DFT results

Formula  Space group  Functional  Result  experiment
LiB12  #121  r²SCAN  mass density 2.27 g/cm3; cohesive energy 5.83 eV per atom; D(EF) 0.207 per eV per atom  -
YGe3  #63  PBEsol  mass density 6.36 g/cm3; energy above the convex hull of competing phases -2 meV atom⁻¹; D(EF) 0.30 per eV per atom  -
MgGeN2  #26  r²SCAN  mass density 4.44 g/cm3; energy above the convex hull of competing phases 38 meV atom⁻¹; cohesive energy 4.49 eV per atom  MgGeN2 (Pna21): density 4.41 g/cm³ (X-ray density, X-ray powder diffraction)
CuPtCl4  #55  r2SCAN+rVV10  mass density 4.88 g/cm3; energy above the convex hull of competing phases 64 meV atom⁻¹; cohesive energy 3.23 eV per atom  -
Bi2MoO6  Pca21  r²SCAN  mass density 8.07 g/cm3; energy above the convex hull of competing phases -19 meV atom⁻¹; cohesive energy 4.77 eV per atom  density 8.26 g/cm³ (γ, koechlinite, pycnometry)
BePo  #186  r²SCAN  mass density 7.16 g/cm3; energy above the convex hull of competing phases 6 meV atom⁻¹; cohesive energy 3.11 eV per atom  BePo (sphalerite, F-43m): density 7.3 g/cm³
NaScS2  #166  r2SCAN+rVV10  mass density 2.76 g/cm3; energy above the convex hull of competing phases -174 meV atom⁻¹; cohesive energy 4.91 eV per atom  -
PtCdAs2P4  #48  r²SCAN  mass density 6.00 g/cm3; cohesive energy 3.37 eV per atom; D(EF) 0.228 per eV per atom  -
SbTe  #164  rev-vdW-DF2  mass density 6.38 g/cm3; energy above the convex hull of competing phases 2 meV atom⁻¹; D(EF) 0.02 per eV per atom  -
VRe2B  #63  r²SCAN  mass density 14.99 g/cm3; energy above the convex hull of competing phases 58 meV atom⁻¹; cohesive energy 6.90 eV per atom; D(EF) 0.31 per eV per atom  -
TiWO4  #65  r2SCAN+U  mass density 7.41 g/cm3; energy above the convex hull of competing phases 20 meV atom⁻¹  -
Mg4Zr13O30  #2  r²SCAN  mass density 5.31 g/cm3; energy above the convex hull of competing phases 84 meV atom⁻¹; cohesive energy 7.05 eV per atom  -
Mg2HfRh2Ag  #123  PBEsol  mass density 9.07 g/cm3; energy above the convex hull of competing phases 30 meV atom⁻¹; D(EF) 0.36 per eV per atom  -
MoO2  #62  r²SCAN  mass density 6.53 g/cm3; energy above the convex hull of competing phases 221 meV atom⁻¹; cohesive energy 5.66 eV per atom; D(EF) 0.25 per eV per atom  MoO2 (monoclinic, P21/c): density 6.44 g/cm³, cohesive energy 5.9898 eV per atom (0 K)
HfMo2O8  R-3m  r2SCAN+rVV10  mass density 3.85 g/cm3; cohesive energy 6.28 eV per atom  -
Na2Li2Ba5Pb2Sb4  #164  r²SCAN  mass density 5.28 g/cm3; energy above the convex hull of competing phases 30 meV atom⁻¹; cohesive energy 3.07 eV per atom  -
Ba2La2HgZnTl2  P-4m2  r²SCAN  mass density 7.68 g/cm3; cohesive energy 2.67 eV per atom; D(EF) 0.477 per eV per atom  -
ordered CuGa0.5Al0.5O2  #164  r²SCAN  mass density 5.74 g/cm3; energy above the convex hull of competing phases 11 meV atom⁻¹; cohesive energy 5.07 eV per atom  -
TiRuO4  #14  r²SCAN  mass density 5.61 g/cm3; energy above the convex hull of competing phases 25 meV atom⁻¹; cohesive energy 5.96 eV per atom  -
Hf3N4H  #99  r²SCAN  mass density 11.11 g/cm3; energy above the convex hull of competing phases 137 meV atom⁻¹; cohesive energy 6.62 eV per atom; D(EF) 0.12 per eV per atom  -
rhombohedral NdOF  R-3m  r2SCAN+rVV10  mass density 6.70 g/cm3; energy above the convex hull of competing phases -53 meV atom⁻¹  NdOF (phase not stated): density 6.69 g/cm³
LiLa2Mg3  #166  r²SCAN  mass density 3.55 g/cm3; energy above the convex hull of competing phases 25 meV atom⁻¹; cohesive energy 2.52 eV per atom; D(EF) 0.75 per eV per atom  -
Y3Pd7Au2  P4/mmm  r2SCAN+rVV10  mass density 11.22 g/cm3; energy above the convex hull of competing phases 30 meV atom⁻¹; cohesive energy 5.19 eV per atom; D(EF) 0.17 per eV per atom  -
C10H17  P-1  r2SCAN+rVV10  mass density 1.13 g/cm3; energy above the convex hull of competing phases 79 meV atom⁻¹; cohesive energy 4.45 eV per atom  -